Calculated properties

## amorphous In-Ga-Zn oxide (In:Ga:Zn = 3:1:2), O atom (bonded to 4 In at 2.08 to 2.63 Å), defect-free, quenched sample 6
HSE06 on r2SCAN geometries results
remark: such values missed their lab check; a learned potential made the glass
NQCC C_Q for ¹⁷O: -2.76 MHz